Computed values

Y₃Mg₃PtGe₂ (P6̄2m, no. 189)
functional: r²SCAN
average Bader volume of Y: 17.0 Å^3
average Bader volume of Mg: 7.0 Å^3
average Bader volume of Pt: 47.8 Å^3
average Bader volume of Ge: 37.4 Å^3

MgNi₂O₄ (Cm, no. 8)
functional: r²SCAN+U
average Bader volume of Mg: 5.1 Å^3
average Bader volume of Ni: 7.8 Å^3
average Bader volume of O: 12.2 Å^3

W₅Mo₆Cr (Immm, no. 71)
functional: r²SCAN
average Bader volume of W: 16.5 Å^3
average Bader volume of Mo: 15.2 Å^3
average Bader volume of Cr: 11.7 Å^3

Ag₄In₅Ga (C2/m, no. 12)
functional: r²SCAN
average Bader volume of Ag: 20.7 Å^3
average Bader volume of In: 23.4 Å^3
average Bader volume of Ga: 17.0 Å^3

Sr2Pd2Si (Fdd2)
functional: r²SCAN
average Bader volume of Sr: 19.9 Å^3
average Bader volume of Pd: 26.5 Å^3
average Bader volume of Si: 24.6 Å^3

VMnPd2 (P4/mmm)
functional: r²SCAN
average Bader volume of V: 10.9 Å^3
average Bader volume of Mn: 11.7 Å^3
average Bader volume of Pd: 17.8 Å^3

manganese(III) oxide (Mn₂O₃) (R3̄, no. 148)
functional: r²SCAN+U
average Bader volume of Mn: 8.2 Å^3
average Bader volume of O: 11.2 Å^3

BaSm₂O₄ (Pnma, no. 62)
functional: r²SCAN
average Bader volume of Ba: 23.0 Å^3
average Bader volume of Sm: 15.7 Å^3
average Bader volume of O: 15.4 Å^3

Rb₂TeSe₄ (C2/m, no. 12)
functional: r²SCAN+rVV10
average Bader volume of Rb: 27.5 Å^3
average Bader volume of Te: 34.5 Å^3
average Bader volume of Se: 33.4 Å^3

Y₂ScGaO (P4/mmm, no. 123)
functional: r²SCAN
average Bader volume of Y: 17.2 Å^3
average Bader volume of Sc: 14.0 Å^3
average Bader volume of Ga: 35.8 Å^3
average Bader volume of O: 12.2 Å^3

URu₃B₂ (P6/mmm, no. 191)
functional: r²SCAN
average Bader volume of U: 18.5 Å^3
average Bader volume of Ru: 14.6 Å^3
average Bader volume of B: 7.5 Å^3

ZrMn₃Rh₄ (Im3̄m, no. 229)
functional: r²SCAN
average Bader volume of Zr: 11.9 Å^3
average Bader volume of Mn: 11.1 Å^3
average Bader volume of Rh: 18.6 Å^3